Calculated properties

HfWS₄ in P4̄m2 by PET-OMat-S (machine-learned potential) → formation energy from the elements -0.6 eV per atom
NbMoS₂Se₂ in P6̄m2 by rev-vdW-DF2 → V/N 20 A^3/atom